First-principles data

At the AM05 level, CuPt (#123) shows a softest optical mode frequency at q = 0 (negative if unstable) of 173.0 cm^-1.